Hf2Cr4Al3C3 (C2/c) | r²SCAN | bulk modulus: 151 GPa
monoclinic La2Ta2O7F2 (C2/m) | r²SCAN | electrons per atom (filled shells, O 2p): 4.9 | band centre from the valence band top (filled shells, O 2p): -2.14 eV | electrons per atom (filled shells, F 2p): 5.5 | band centre from the valence band top (filled shells, F 2p): -3.25 eV
trigonal Gd2AlSiI2 (P3m1) | r²SCAN+rVV10 | states at the Fermi level per eV per atom of its element (Gd 5d): 0.44 | states at the Fermi level per eV per atom of its element (Gd 4f): 0.047 | states at the Fermi level per eV per atom of its element (Al 3p): 0.13 | states at the Fermi level per eV per atom of its element (Si 3p): 0.13 | states at the Fermi level per eV per atom of its element (I 5p): 0.038
W2MoSe2S4 (P3m1) | r²SCAN+rVV10 | distance to the next valence band: 0.17 eV
CsTlFe2Cl6 (C2/c) | r²SCAN+U+rVV10 | Neel temperature: 7.0 K | mean field temperature: 29 K | Curie Weiss temperature: -31 K
monoclinic C7H5KOS (potassium thiobenzoate) (C2/c) | r²SCAN+rVV10 shifted to the HSE06 gap | onset of direct absorption at 1 per μm: 3.70 eV | theoretical onset above band gap: 0.21 eV | onset of direct absorption at 10 per μm: 3.86 eV | direct absorption at 589 nm: 0.00 per μm | efficiency of an ideal solar cell 0.5 μm thick by direct absorption: 0.7 %
tetragonal La2Ni4Si3P (P4mm) | r²SCAN | states at the Fermi level per eV per atom of its element (La 5d): 0.60 | states at the Fermi level per eV per atom of its element (La 4f): 0.072 | states at the Fermi level per eV per atom of its element (Ni 3d): 0.68 | states at the Fermi level per eV per atom of its element (Si 3p): 0.37 | states at the Fermi level per eV per atom of its element (P 3p): 0.18
SrNiAsH (P4/nmm) | r²SCAN | permittivity at 633 nm (ε1): 2.7 | permittivity at 633 nm (ε2): 6.6
tetragonal NiPtTaO6 (P42nm) | r²SCAN+U | bulk modulus: 205 GPa
hexagonal CsNb6I11 (P6322) | r²SCAN+rVV10 | distance to the next valence band of its spin: 0.00 eV
Pd8P2Te (C2/m) | r²SCAN | plasma frequency: 3.40 eV | rms Fermi velocity: 4.16 ×10⁵ m/s | resistivity times mean free path: 19.5 ×10⁻¹⁶ Ω m² | lowest plasma frequency: 3.00 eV | highest plasma frequency: 3.74 eV | resistivity times mean free path along best axis: 15.6 ×10⁻¹⁶ Ω m²
trigonal BaPtWO6 (P312) | r²SCAN | shear modulus: 34.8 GPa | Young's modulus: 93.4 GPa | Poisson ratio: 0.34 | density: 7.34 g/cm³ | hydrostatic bulk modulus: 91.6 GPa | universal anisotropy index: 0.94